DFT results

DFT (r2SCAN) predicts that CrB-type YCo (Cmcm) (elements: metals) has an energy of the cheapest swap of two unlike atoms of 3.13 eV.
DFT (r2SCAN) predicts that KRaZrSbO₆ (P4/nmm, no. 129) (elements: metals) has an energy of the cheapest swap of two unlike atoms of 0.15 eV.